DFT results

transition-state theory on optB88-vdW//r2SCAN+rVV10 run on SiOCH, modeled as methylated amorphous SiO2 with 2.8 Si-CH3 and 1.4 OH per nm², reaction O-H* + CoCp2 → O-Co(C5H5)* + CpH (CoCp2 = bis(cyclopentadienyl)cobalt) at a full inhibitor layer of bis(dimethylamino)dimethylsilane (bound by SiMe2(NMe2)2 + H* → SiC4H12N* + C2H7N; 0.7 per nm²), 1.45 nm² cell, gas at 10 Pa (remark: not checked against measurements; from a constrained structure, not a true saddle; one patch of a glass that a learned potential made; the slab may have a lower form; with estimated vibrations) finished: log10 of the site-normalised net rate (s⁻¹) at 150 °C, parallel reactions not considered = -10.8, log10 of the site-normalised net rate (s⁻¹) at 250 °C, parallel reactions not considered = -8.7, log10 of the site-normalised net rate (s⁻¹) at 350 °C, parallel reactions not considered = -7.3
transition-state theory on rev-vdW-DF2//r2SCAN+rVV10 run on bare W(110) surface, reaction HfCp2Me2 → Hf(C5H5)2Me* + Me* (HfCp2Me2 = bis(cyclopentadienyl)dimethylhafnium) at a full inhibitor layer of butanal (bound by butanal → C4H7O* + ½ H2; 4.0 per nm²), 1.48 nm² cell, gas at 10 Pa (remark: not checked against measurements; a product has no bond to the surface, and might desorb; from a constrained structure, not a true saddle; other bonds change too; the inhibitors move aside, over an unknown barrier; the top may be a constrained point on the way into the layer; with estimated vibrations) finished: log10 of the site-normalised net rate (s⁻¹) at 150 °C, parallel reactions not considered = -1.7, log10 of the site-normalised net rate (s⁻¹) at 250 °C, parallel reactions not considered = -1.8, log10 of the site-normalised net rate (s⁻¹) at 350 °C, parallel reactions not considered = -2.6
transition-state theory on optB88-vdW//r2SCAN+rVV10 run on β-Si3N4(0001) with 6.0 OH and 6.0 NH per nm², carrying the product of O-H* + MoCl5 → O-MoCl4* + HCl, reaction MoCl4* + H2 → MoHCl3* + HCl, 1.50 nm² cell, gas at 10 Pa (remark: not checked against measurements; the precursor's own reaction is doubtful; the slab has a lower form) finished: log10 of the site-normalised net rate (s⁻¹) at 150 °C, parallel reactions not considered = -10.8, log10 of the site-normalised net rate (s⁻¹) at 250 °C, parallel reactions not considered = -8.4, log10 of the site-normalised net rate (s⁻¹) at 350 °C, parallel reactions not considered = -6.7, log10 of the site-normalised net rate (s⁻¹) at 450 °C, parallel reactions not considered = -5.5
transition-state theory on optB88-vdW//r2SCAN+rVV10 run on clean TiN (100) facet, reaction toluidine → C7H8N* + H* (by N-H scission, with the H going to the surface's N; toluidine = p-toluidine), 1.16 nm² cell, gas at 10 Pa (remark: r2SCAN+rVV10 missed its lab check on sticking probabilities; the product can fall back, so it assumes a further step that takes 1 s; with estimated vibrations) finished: log10 of the site-normalised net rate (s⁻¹) at 150 °C, parallel reactions not considered = -8.1, log10 of the site-normalised net rate (s⁻¹) at 250 °C, parallel reactions not considered = -7.3, log10 of the site-normalised net rate (s⁻¹) at 350 °C, parallel reactions not considered = -8.4, log10 of the site-normalised net rate (s⁻¹) at 450 °C, parallel reactions not considered = -9.2